First-principles data

cyclo[CH(SiI3)CHCHCHCH] on Si-terminated ZrSi2(021) (c < a < b) was studied in detailed balance with unit sticking on r2SCAN+rVV10//rev-vdW-DF2 (remark: the same calculation in rev-vdW-DF2 missed its lab check on binding energies), where its desorption rate constant at 200 °C, log10(k/s⁻¹) equals 0.3, its desorption rate constant at 300 °C, log10(k/s⁻¹) equals 3.7 and its desorption rate constant at 400 °C, log10(k/s⁻¹) equals 6.0. A Ga atom (bonded to 4 O; 2.62 Å from the defect) at interstitial H (charge -1; as a hydroxyl; nearest metals Zn at 2.5 Å, Ga at 2.6 Å, Ga at 2.6 Å, Zn at 2.7 Å and Zn at 2.9 Å) in amorphous Ga-Zn oxide (Ga:Zn = 1:1) was studied in r2SCAN (remark: such values missed their lab check; a learned potential made the glass; metals trap two of the electrons), where its nuclear quadrupole coupling constant C_Q of ⁷¹Ga equals -17.0 MHz and its asymmetry ηQ of the quadrupole coupling tensor equals 0.81. Within LAK on r2SCAN geometries, an O atom (bonded to 2 Ga and 1 Zn; to 2 Ga and 2 Zn without the defect; 2.71 Å from the defect) at interstitial H (charge -1; as H on metal; nearest metals Ga at 1.7 Å, Zn at 1.8 Å, Ga at 2.7 Å, Ga at 3.1 Å and In at 3.2 Å) in amorphous In-Ga-Zn oxide (In:Ga:Zn = 2:3:1) (remark: such values missed their lab check; a learned potential made the glass; usually not the lowest form at this charge) is found to have a ¹⁷O C_Q of 4.63 MHz. The complex formed by a substitutional Ge impurity at the Al site and a substitutional Zr impurity at the Al site in sapphire (aluminum(III) oxide) (charge -1, spin 1/2, about C3 symmetry, nucleus: O with 3 Al at 1.82 to 1.92 Å and 1 Ge at 2.00 Å, 2.0 Å from the atom with the most spin, mean of 3 alike) was studied in PBEsol on HSE06 geometries, where its isotropic hyperfine parameter a for ¹⁷O equals -48.1 MHz, its anisotropic ¹⁷O hyperfine coupling constant b (A∥ = a + 2b) equals -9.51 MHz, its nuclear quadrupole coupling constant of ¹⁷O equals -1.75 MHz and its atomic spin population (Voronoi partitioning) equals 0.064 electrons. Within r2SCAN with a full core hole, the O atom (of those within 4 Å) whose 1s level changes most at an O vacancy (charge 0) in amorphous phase of In-Ga-Zn-O with 1:4:1 cation stoichiometry (remark: such values missed their lab check; a learned potential made the glass; some sites may ionize in a larger cell; some sites include a lasting rearrangement of the glass) is found to have a 1σ(ΔE_centroid) for O K-edge absorption over 32 sites of 0.21 eV, an O K-edge NEXAFS centroid shift from the defect-free reference at the same atom, averaged over 8 sites with 3 Ga nearest neighbors of -0.01 eV, an average shift in the center of gravity of the O K-edge absorption relative to the same atom without the defect (8 sites with 1 In and 2 Ga nearest neighbors) of -0.19 eV and a shift of the O K-edge absorption centroid relative to the same atom without the defect, mean over the 3 sites bonded to 1 In, 1 Ga and 1 Zn of 0.06 eV. The complex formed by a substitutional Nb impurity at the Zr site and a Zr-site vacancy in monoclinic zirconium(IV) oxide (ground-state structure at each charge state q) was studied in DD-r2SCAN (remark: its two charges lie on unlike sites or axes; not checked against measurements), where its (−3/−4) level relative to the valence band maximum equals 5.05 eV, its dε(-3/-4)/dP, referenced to the VBM equals 34 meV/GPa and its rate of change with pressure of EC − ET for the (-3/-4) level equals -32 meV/GPa. Within rev-vdW-DF2, an atom of hydrogen bound to the aluminum-terminated (110) face of Al3Ta already covered with 8.6 CH3 units per square nanometer (lateral cell area: 1.4 nm²) (remark: an adsorbed state may be short-lived; the layer has a lower arrangement that the search missed) is found to have a total net Bader charge summed over the adsorbate atoms of -0.51 e, a ΔWF on adsorption of 0.09 eV and a top harmonic vibrational frequency of the adsorbed species of 1728 1/cm. A surface O atom (bonded to Zn, and to C of the adsorbate; accepting an H bond from O; 0.6 Å above the adsorbate-free surface's top heavy atom) beside intact adsorbed CO2 on hydroxylated wurtzite ZnO(0001) (5.6 bridging OH/nm²) (surface concentration Γ = 0.92 nm⁻²) was studied in r2SCAN ΔSCF on r2SCAN+rVV10 geometries (remark: the slab has an unscreened polarization field; the slab's own field lowers the top's lines by roughly 0.2 eV against the substrate's; a bond of the surface opens), where its O 1s binding energy (referenced to the vacuum level of the adsorbate-free surface, calibrated to one measured line) equals 534.61 eV, its O 1s chemical shift referenced to the substrate's own O 1s line equals 1.34 eV and its initial-state O 1s chemical shift referenced to the substrate signal equals 0.18 eV.